First-principles data

- rhombohedral NaSbSe2 (space group R-3m), -0.75% isotropic strain within the (11-20) plane: Hartree-Fock (remark: without LO-TO splitting) highest zone-center phonon 206 cm⁻¹
- rhombohedral HfAg2I6 (space group R-3): rVV10 (remark: without LO-TO splitting) highest zone-center phonon 135 cm⁻¹
- cubic zirconium monoxide (space group Fm-3m), lattice parameters set to ZrC values: r2SCAN (remark: without LO-TO splitting) highest zone-center phonon 310 cm⁻¹
- rhombohedral HgCd3S3Te (space group R3m): r2SCAN (remark: without LO-TO splitting) highest zone-center phonon 264 cm⁻¹
- monoclinic Mo2ZrHfSi2 (space group Cm): PBEsol (remark: without LO-TO splitting) highest zone-center phonon 415 cm⁻¹
- rhombohedral Zr3Te2Se (space group R32): optB88-vdW (remark: without LO-TO splitting) highest zone-center phonon 225 cm⁻¹
- orthorhombic In4P3As (space group Pmm2): GFN1-xTB (tight binding) (remark: without LO-TO splitting) highest zone-center phonon 341 cm⁻¹
- MgZn4S4Se (space group Imm2): PBEsol (remark: without LO-TO splitting) highest zone-center phonon 395 cm⁻¹
- trigonal Sn3NbS8 (space group P-3m1): BEEF-vdW (remark: without LO-TO splitting) highest zone-center phonon 324 cm⁻¹
- ZrAuCu4 (space group F-43m), +1.6% biaxial strain in the (111) plane: r2SCAN (remark: without LO-TO splitting) highest zone-center phonon 317 cm⁻¹
- hexagonal LiAgNaSb (space group P6_3mc): AM05 (remark: without LO-TO splitting) highest zone-center phonon 329 cm⁻¹
- rhombohedral magnesium hexafluorozirconate (space group R-3): PBEsol (remark: without LO-TO splitting) highest zone-center phonon 646 cm⁻¹
- trigonal MgRbSbI6 (space group P312), under an applied pressure of 8 GPa: HSE06 (remark: without LO-TO splitting) highest zone-center phonon 280 cm⁻¹
- Sr6Bi3IBr2 (space group C2/m), +1.5% biaxial strain in the (001) plane: MACE-MPA-0 (machine-learned potential) (remark: without LO-TO splitting) highest zone-center phonon 118 cm⁻¹
- monoclinic TiGeO4 (space group P2_1/c): r2SCAN (remark: without LO-TO splitting) highest zone-center phonon 821 cm⁻¹
- Ga4CO4 (space group I-4), +1.5% uniaxial strain along [110]: r2SCAN (remark: without LO-TO splitting) highest zone-center phonon 768 cm⁻¹